Simulation summary

We ran harmonic transition-state theory on RPBE//rev-vdW-DF2 on scission of surface-bound HCOOH into surface-bound HCO and OH on Mo(321) predosed with F to 10.8 atoms/nm² (surface cell area 1.11 nm²) (remark: the reactant is unbound in this method, so this means little) and found that its log10 k_f(200 °C) in s⁻¹ is 1.6, its log10 k_f(300 °C) in s⁻¹ is 3.4 and its log10 k_f(400 °C) in s⁻¹ is 4.6.
When a surface Zr atom (bonded to 6 O, and to O of the adsorbate; 1.2 Å below the adsorbate-free surface's top heavy atom) beside adsorbed atomic O on hydroxyl-covered monoclinic ZrO2(-111) with a bridging OH density of 4.5 × 10¹⁴ cm⁻² (adsorbed at a surface density of 0.75 × 10¹⁴ per cm²) is calculated with HSE06 ΔSCF on r2SCAN+rVV10 geometries (remark: its lab check passed, but had no case like this; its calibration, in a metal, may not carry over; a bond of the surface opens; less sure for a transition metal in a compound), the binding energy E_b of the zirconium 3d5/2 level with respect to the vacuum level of the surface without adsorbates (calibrated to one measured line) is 186.67 eV.
When B1-phase ZnO with Li occupying 4.17% and Sc occupying 4.17% of cation sites (zero pressure, one Zn44Li2Sc2O48 SQS) is calculated with HSE06 on r2SCAN+rVV10 geometries (remark: not checked against measurements), the VBO vs. wurtzite phase, anion-site alignment is -0.02 eV and the conduction band minimum relative to that of the wurtzite phase, anion-aligned is 0.31 eV.
We ran r2SCAN-D4//ωB97X-D3(BJ) on the product complex for the gas-phase protonolysis reaction MoH3Cl2 + H2 → MoH4Cl + HCl (doublet state) (remark: not checked against measurements) and found that its enthalpy relative to the separated reactants at 298 K is 116.9 kJ/mol.
We ran r2SCAN on r2SCAN+rVV10 geometries on one CO molecule in amorphous GeSe2 (at one cell's lowest site, centred 3.2 Å from the nearest atom of the undisturbed glass, closest contact C to Se 3.22 Å) (remark: not checked against measurements; a learned potential made the glass) and found that its solution energy E_sol (gas-phase reference, negative = bound) is 0.03 eV.
We ran r²SCAN on interstitial H near Si3N4 on polar GaN faces (Si3N4/GaN(000-1) (N face) interface 2, 4.9 Å into the GaN, 1 N bonded at q = +1, 3 Ga bonded at q = -1) (remark: one site in one model; shallow levels aren't counted) and found that its charge state stable throughout the band gap of GaN is 1 e.
We ran DD-r2SCAN on N on S's site in zinc-blende ZnS (F-43m) (net spin 0 μB at charge +1 and 1 μB at charge 0) (remark: it has rearranged away from the named sites; such values missed their lab check) and found that its classical (Franck-Condon) emission energy for radiative electron capture at charge +1 is 0.32 eV and its vertical photoionization energy for hole emission from charge state +1 is 3.62 eV.
We ran r²SCAN on N on O's site next to a vacancy of Zn in wurtzite ZnO (P63mc) (net spin 2 μB at charge -1 and 1 μB at charge -2) (remark: one charge is never the lowest (negative U); such values missed their lab check) and found that its PL band width W(0 K) for hole capture by the -2 state is 0.30 eV.
We ran LAK on r2SCAN geometries on an O atom (bonded to 3 In and 1 Zn at 1.93 to 2.18 Å) in amorphous In-Zn oxide (In:Zn = 1:1) (defect-free, quenched sample 7) (remark: such values missed their lab check; a learned potential made the glass; the sign means little, as η is near 1) and found that its nuclear quadrupole coupling constant C_Q of ¹⁷O is -1.69 MHz.
We ran r²SCAN on one additional O atom incorporated in an amorphous Ru80P20 matrix (lowest-energy site, averaged over cells) (remark: a most stable site has a host atom moved to another place, and a lower one may have been missed; a learned potential made the glass) and found that its d_NN of O is 1.96 Å and its number of nearest neighbours of O is 4.
When antisite disorder in OsSi (Pm-3m) (long-range order parameter 0.75, where 1 is ordered and 0 random, begun with parallel moments) is calculated with r2SCAN on PBEsol geometries (remark: run without spin, though such a defect may be magnetic; the lattice partly rebuilt itself on relaxing; this functional tends to overestimate metals' moments; relaxed without spin), the Fermi-level DOS per atom is 0.23 states/(eV atom) and the excess energy per atom over the defect-free crystal is 0.230 eV per atom.
We ran harmonic transition-state theory on rev-vdW-DF2 on the reaction Si2Cl6* → SiCl2SiCl3* + Cl* on Si-terminated IrSi(011) (axes b < a < c) precovered with 7.6 Cl per nm² (surface cell area 1.57 nm²) (remark: this method missed its lab check on clean surfaces' barriers; the layer rearranges into a higher form than its reference, and a lower one may exist; may be too fast, as any rise to the separated fragments isn't counted) and found that its log10 k_f(200 °C) in s⁻¹ is -14.2, its log10 k_f(300 °C) in s⁻¹ is -9.7, its log10 k_f(400 °C) in s⁻¹ is -6.5 and its log10 of the unblocked reaction probability per gas-surface encounter at 300 °C (no blocking by the layer) is -23.3.